Computed values

| Formula | System | Theory | Remark | Bond distance of the new C-O bond in the final state [angstrom] |
|---|---|---|---|---|
| aminated monoclinic HfO₂(001) with 3.8 × 10¹⁴ cm⁻² bridging NH₂ and 3.8 × 10¹⁴ cm⁻² bridging OH | reaction Mo(CO)6 → MoC6O6* (in which its C bonds to the surface's O), 1.06 nm² supercell | r²SCAN+rVV10 | the slab has a lower form | 1.41 |